DFT results

compound	space group	system	functional	remark	result
FeRuIr4	P2/m	-	rev-vdW-DF2	-	density of electronic states g(E) within roughly 0.2 eV on either side of the Fermi level 1.016 states/eV per atom; spin polarization P close to the Fermi level 3.48 %; largest local spin magnetic moment μ_spin 1.851 Bohr magnetons
Ta2Nb4FeIr	Pm	-	r²SCAN	-	calculated band gap 0.00 eV
ZrTiPt2Si2	P-4m2	-	GGA-PBEsol	-	direction-averaged hole mass m_h (harmonic mean) 0.613 m0; VRH shear modulus G 70.49 GPa; modulus of elasticity (Hill average) 186.3 GPa; elastic stiffness c11 280.0 GPa; elastic stiffness c12 102.0 GPa
CoPd5	Cmmm	-	WC	-	density of electronic states g(E) within roughly 0.2 eV on either side of the Fermi level 1.394 states/eV per atom; spin polarization P close to the Fermi level -55.07 %; largest local spin magnetic moment μ_spin 2.196 Bohr magnetons
Fe5Hg	Cmmm	-	vdW-DF-cx	-	calculated band gap 0.00 eV
TaV3Pt4	Pmm2	-	rSCAN	doubtful: it includes the strain energy of another functional's geometry	E_form -0.50 eV per atom
KMg3CdP3	Pmm2	-	r²SCAN	without LO-TO splitting	highest optical phonon frequency at Γ 364 1/cm
Ir5Pt3	I-4m2	-	optPBE-vdW	-	density of electronic states g(E) within roughly 0.2 eV on either side of the Fermi level 1.323 states/eV per atom
ZnRhSi2	P4/nmm	-	r²SCAN+SOC	-	E_form -0.28 eV per atom
UNi4Al	F-43m	+1% biaxial strain in the (001) plane	r²SCAN	-	calculated band gap 0.00 eV
Sr2MgCl6	C2/m	-	GGA-PBEsol	-	cell volume per atom 24.6 Å3/atom
Tl2CdSiS4	I-42m	-	GGA-PBEsol	-	direction-averaged hole mass m_h (harmonic mean) 0.697 m0; VRH shear modulus G 12.32 GPa; modulus of elasticity (Hill average) 33.06 GPa; elastic stiffness c11 53.30 GPa; elastic stiffness c12 20.77 GPa
Nb2Rh3	Immm	-	PET-MAD-S 1.6 (machine-learned potential)	without LO-TO splitting	highest optical phonon frequency at Γ 210 1/cm
CSe2	Cmce	at 2 GPa	MVS	-	calculated band gap 2.24 eV
Cu4BeZnGe2Se6Te2	Pm	-0.8% biaxial strain in the (001) plane	HSE	-	calculated band gap 0.51 eV
ScICl	P1	-0.75% biaxial strain in the (001) plane	SG4	doubtful: the average over energy may be far from the value at the Fermi level itself, and can even change the other way	density of electronic states g(E) within roughly 0.4 eV on either side of the Fermi level 0.669 states/eV per atom
Mn3Fe3PtCo	P4mm	-	GGA-PBEsol	doubtful	density of electronic states g(E) within roughly 0.2 eV on either side of the Fermi level 1.191 states/eV per atom; spin polarization P close to the Fermi level 5.59 %; largest local spin magnetic moment μ_spin 1.850 Bohr magnetons
TaNb5Mo6	Immm	-1.5% biaxial strain in the (100) plane	r²SCAN	-	density of electronic states g(E) within roughly 0.4 eV on either side of the Fermi level 0.658 states/eV per atom; energy relative to the unstrained structure 7.796 meV/atom; average in-plane stress (tensile positive) -4.913 GPa
Ruddlesden–Popper Sr3V2O7	I4/mmm	-	r²SCAN	-	density of electronic states g(E) within roughly 0.4 eV on either side of the Fermi level 0.329 states/eV per atom; spin polarization P close to the Fermi level 92.69 %; largest local spin magnetic moment μ_spin 1.009 Bohr magnetons
Ag2HfWO6	Fm-3m	-	HSE	-	conduction-band effective mass 0.46 m0
Hf3SiO	Cmcm	-	SevenNet-0 (machine-learned potential)	-	lowest Γ-point phonon frequency excluding acoustic modes (imaginary reported as negative) 61.99 1/cm
RbZnAuTe2	Cmme	+2.4% biaxial strain in the (010) plane	HSE	-	lattice parameter a 6.754 Å; unit-cell parameter b 14.28 Å; unit cell dimension c 7.338 Å; density 5.660 g/cc; average nearest-neighbor distance ⟨d_NN⟩ 2.896 Å; shortest Au nearest-neighbour distance 2.599 Å
PdPtNiSi3	Pmm2	-	optB88-vdW	doubtful: it includes the strain energy of another functional's geometry	E_form -0.22 eV per atom
Sn5Ge10Si	P3m1	-	r²SCAN	-	lattice parameter a 4.189 Å; unit cell dimension c 27.73 Å; density 5.312 g/cc; average nearest-neighbor distance ⟨d_NN⟩ 2.532 Å